| crystal | space group | case | method | remark | result |
|---|---|---|---|---|---|
| AlGa4BP4Sb2 | Cm, monoclinic | - | DFT-PBEsol | - | hole conductivity effective mass (directional harmonic mean) 0.181 mₑ |
| InCoZrMg | F-43m, cubic | in the unit cell of MgZrIrIn | rev-vdW-DF2+SOC | - | hole conductivity effective mass (directional harmonic mean) 1.124 mₑ |
| C5H8N4O4 | Cc | - | DFT (LDA) | - | hole conductivity effective mass (directional harmonic mean) 3.237 mₑ |
| Rb2SBr4 | I4/mmm, tetragonal | - | DFT (LDA) | doubtful | hole conductivity effective mass (directional harmonic mean) 6.736 mₑ |
| CaBa2B2O6 | R-3m, rhombohedral | - | WC | - | hole conductivity effective mass (directional harmonic mean) 1.465 mₑ; elastic constant C11 168.9 GPa; elastic constant C12 135.3 GPa; elastic constant C13 57.75 GPa; elastic constant C33 84.40 GPa |
| SnSeO5 | C2/c, monoclinic | under 1.5 GPa | DFT-PBEsol | doubtful | hole conductivity effective mass (directional harmonic mean) 2.730 mₑ |
| Sc2VAsO8 | I-4 | - | DFT-PBEsol | doubtful | hole conductivity effective mass (directional harmonic mean) 2.369 mₑ |
| GeClI | Pnma, orthorhombic | - | DFT (LDA) | - | hole conductivity effective mass (directional harmonic mean) 0.759 mₑ |
| Pb5GeO8 | P-1, triclinic | (001) plane strained biaxially by +2% | vdW-DF-cx | doubtful | hole conductivity effective mass (directional harmonic mean) 2.054 mₑ |
| ordered GaSe0.25S0.75 | Cm, monoclinic | - | MGGAC | - | hole conductivity effective mass (directional harmonic mean) 0.479 mₑ |
| KBa2O6Br | R-3 | - | WC | doubtful | hole conductivity effective mass (directional harmonic mean) 4.176 mₑ |
| Na3NbS2Se2 | Cmm2 | - | DFT-PBEsol | doubtful | hole conductivity effective mass (directional harmonic mean) 4.325 mₑ |